First-principles data

At the DFT (PBEsol) level, SrPdP (P-6m2, no. 187) shows a logarithmically averaged phonon energy ħω_log of 15.2 meV, a defect-free London length λL of 48 nm, a superconducting coherence length in the clean limit of 1175 nm and an electron–phonon coupling constant times mean square phonon energy of 167 meV². At the DFT (PBEsol) level, KGa2Ge2 (I4/mmm) shows a logarithmically averaged phonon energy ħω_log of 12.1 meV, a defect-free London length λL of 48 nm, a superconducting coherence length in the clean limit of 1888 nm and an electron–phonon coupling constant times mean square phonon energy of 100 meV². At the DFT (PBEsol) level, ScZnAl (Imma) shows a logarithmically averaged phonon energy ħω_log of 20.6 meV, a defect-free London length λL of 48 nm, a superconducting coherence length in the clean limit of 2631 nm and an electron–phonon coupling constant times mean square phonon energy of 194 meV². According to DFT (PBEsol), Na7Cd (Fm-3m, no. 225) has a logarithmically averaged phonon energy ħω_log of 5.5 meV, a defect-free London length λL of 47 nm, a superconducting coherence length in the clean limit of 3010 nm and an electron–phonon coupling constant times mean square phonon energy of 34 meV². At the DFT (PBEsol) level, BaIr2BP (I4mm) shows a logarithmically averaged phonon energy ħω_log of 18.7 meV and an electron–phonon coupling constant times mean square phonon energy of 198 meV². According to DFT (r2SCAN), Li2PdGe (F-43m) has a logarithmically averaged phonon energy ħω_log of 14.5 meV, a r2SCAN London penetration depth λL in the clean limit of 32 nm, a ξ0 (clean limit, r2SCAN) of 815 nm, a superconducting gap variation over the Fermi surface (r2SCAN) of 24 % and a λ⟨ω²⟩ (r2SCAN) of 228 meV². At the DFT (PBEsol) level, CuPSe3 (P-31m, no. 162) shows a logarithmically averaged phonon energy ħω_log of 6.2 meV, a defect-free London length λL of 124 nm, a superconducting coherence length in the clean limit of 23 nm, a relative width of the superconducting gap distribution on the Fermi surface of 58 % and an electron–phonon coupling constant times mean square phonon energy of 156 meV². At the DFT (PBEsol) level, Ti3O (P6_322, no. 182) shows a logarithmically averaged phonon energy ħω_log of 22.8 meV, a defect-free London length λL of 107 nm, a superconducting coherence length in the clean limit of 47 nm, a relative width of the superconducting gap distribution on the Fermi surface of 21 % and an electron–phonon coupling constant times mean square phonon energy of 452 meV². According to DFT (PBEsol), LiRuAs (P4/nmm, no. 129) has a logarithmically averaged phonon energy ħω_log of 17.8 meV and an electron–phonon coupling constant times mean square phonon energy of 100 meV². According to DFT (PBEsol), HfTc2Al (Fm-3m, no. 225) has a logarithmically averaged phonon energy ħω_log of 13.9 meV, a defect-free London length λL of 47 nm, a superconducting coherence length in the clean limit of 47 nm, a relative width of the superconducting gap distribution on the Fermi surface of 35 % and an electron–phonon coupling constant times mean square phonon energy of 223 meV². At the DFT (PBEsol) level, potassium hexaboride (KB6) (Pm-3m, no. 221) shows a logarithmically averaged phonon energy ħω_log of 68.0 meV and an electron–phonon coupling constant times mean square phonon energy of 1787 meV². According to DFT (PBEsol), ZrNb7 (R-3m, no. 166) has a logarithmically averaged phonon energy ħω_log of 12.3 meV, a defect-free London length λL of 53 nm, a superconducting coherence length in the clean limit of 11 nm, a relative width of the superconducting gap distribution on the Fermi surface of 18 % and an electron–phonon coupling constant times mean square phonon energy of 360 meV². At the DFT (PBEsol) level, Hf2Ta5Pd (P4/mmm, no. 123) shows a logarithmically averaged phonon energy ħω_log of 12.8 meV, a defect-free London length λL of 48 nm, a superconducting coherence length in the clean limit of 78 nm, a relative width of the superconducting gap distribution on the Fermi surface of 46 % and an electron–phonon coupling constant times mean square phonon energy of 150 meV². According to DFT (PBEsol), BaAlGe (P6_3/mmc, no. 194) has a logarithmically averaged phonon energy ħω_log of 7.2 meV, a defect-free London length λL of 82 nm, a superconducting coherence length in the clean limit of 45 nm, a relative width of the superconducting gap distribution on the Fermi surface of 32 % and an electron–phonon coupling constant times mean square phonon energy of 139 meV². According to DFT (PBEsol), Ti2Ta2Cu3 (P6/mmm, no. 191) has a logarithmically averaged phonon energy ħω_log of 16.5 meV, a defect-free London length λL of 56 nm, a superconducting coherence length in the clean limit of 102 nm, a relative width of the superconducting gap distribution on the Fermi surface of 53 % and an electron–phonon coupling constant times mean square phonon energy of 225 meV². According to DFT (PBEsol), Y4SiAs2Br (I4/mmm) has a logarithmically averaged phonon energy ħω_log of 18.5 meV and an electron–phonon coupling constant times mean square phonon energy of 99 meV².